DFT results

1. RbNaTiO3 (C2/c, monoclinic): HSE06 formation enthalpy -2.52 eV atom⁻¹
2. La4Te7 (P-42m, tetragonal): r2SCAN+rVV10 formation enthalpy -1.74 eV atom⁻¹
3. Sc2TiN3 (C2/m, monoclinic): r2SCAN formation enthalpy -2.10 eV atom⁻¹
4. pyrochlore Tl2Ru2O7: r2SCAN formation enthalpy -1.04 eV atom⁻¹